DFT results

low-cristobalite SiO<sub>2</sub>(101) (single-silanol coverage: 4.9 nm⁻²), band of the Si-O stretch of O bonded to Hf and Si (mixed with the Hf-O stretch of O bonded to Hf and Si; one mode per cell) at the reacting site after the step O-HfCl3* + H2 → O-HfHCl2* + HCl (earlier: HfCl4 binds at O-H and loses Cl as HCl), 1.6 nm² cell | PBEsol (remark: the product may have lower forms) | mean length of the stretching bonds 1.629 Å